Simulation summary

Li3SbO4 [P2/c, No. 13], (110) face, slab thickness = 7.6 Å
functional: SevenNet-l3i5 (machine-learned potential)
E_surf: 1.36 J m⁻²